First-principles data

Calculations on Clᵢ in B20 ruthenium monosilicide (optimal growth conditions for doping, Cl at -1.47 eV on a chemical-potential scale where the pure element is 0) with r2SCAN with HSE06 band edges (remark: an unsure finite-size correction; a lower state may be missing; not checked against measurements) yield a formation energy E_f of the defect with charge +1 for a Fermi level at the top of the valence band of 8.33 eV and a formation energy for EF in the middle of the band gap of 8.70 eV.